We ran r2SCAN+rVV10 on the (100) surface of TiNi5Cu2 (I4/mmm) (5.4 Å film) and found that its surface energy is 2.69 J/m^2. When a platinum-for-nickel substitution (next to 4 Ni and 8 Zn) in tetragonal FeNi₄Zn₃ (P4/mmm, no. 123) (25% Pt doping) is calculated with HSE06 hybrid DFT, the average DOS within approximately ±0.4 eV of the Fermi level is 0.235 states/eV per atom, the near-EF spin polarization is -9.34 %, the net spin magnetization integrated over the cell is 4.4 μ_B and the highest spin moment of any atom is 3.458 μ_B. When the (001) surface of K2IrCl2Br4 (C2/m) (11.7 Å film) is calculated with WC, the work function φ is 5.79 eV. We ran DFT (PBEsol) on Hf substituting for Ta in Ti3TaIn2 (P4/mmm) (1 in 4) and found that its energy of substitution is 0.42 eV. We ran PET-OMAD-S (machine-learned potential) on tetragonal MgSc₂Pt₂ (P4/mbm, no. 127) and found that its min. optical phonon freq. at Γ (imag. as negative) is 53.61 1/cm. When the (010) surface of Ti2Ta2Zn (Fmmm) (8.7 Å film) is calculated with MACE-MPA-0 (machine-learned potential), the surface energy is 1.72 J/m^2. When a tellurium-for-selenium substitution (site 1 of 2) in a sheet of ordered GeS₀.₂₅Se₀.₇₅ (8.33% Te doping) is calculated with HSEsol, the electron affinity is 3.14 eV. We ran DFT (PBEsol) on tetragonal Ba₃LaAg₄ (P4/mmm, no. 123) and found that its average DOS within approximately ±0.2 eV of the Fermi level is 0.936 states/eV per atom, its arithmetic mean of the Voigt and Reuss shear moduli is 14.14 GPa, its Hill Young's modulus EH is 37.06 GPa, its c11 is 48.05 GPa, its c12 is 26.17 GPa and its c13 is 23.70 GPa. When a (100)-oriented slab of Pd₄Au₄Ag (film thickness ~8 Å, plane indexed on the ordered lattice, Cu replacing the outermost Au atoms) is calculated with HSE06 hybrid DFT, the calculated band gap Eg is 0.00 eV. When a (010)-oriented surface of orthorhombic ScHf₂NiCu₂Al₃ (Amm2, no. 38) (22.3 Å thick) is calculated with SOGGA, the average DOS within approximately ±0.2 eV of the Fermi level is 0.705 states/eV per atom. We ran HSE12+SOC on BaAuSn3 (I4mm) and found that its calculated band gap Eg is 0.00 eV. When tetragonal TiCrN (P4/nmm, no. 129) is calculated with HSE06 hybrid DFT (remark: doubtful: it includes the strain energy of another functional's geometry), the E_f is -0.86 eV/atom.